First-principles data

c-BN, complex formed by a carbon atom occupying a nitrogen lattice site and a carbon atom occupying a nitrogen lattice site, charge -1, spin 1/2, about C2v symmetry, nucleus: B with 4 N at 1.56 to 1.57 Å, 3.97 Å from the atom with the most spin, mean of 2 alike by r2SCAN on HSE06 geometries (remark: in a test radical the isotropic part was over 25% off the all-electron value) => a_iso(¹¹B) 2.93 MHz, b(¹¹B) (A∥ = a + 2b) 1.06 MHz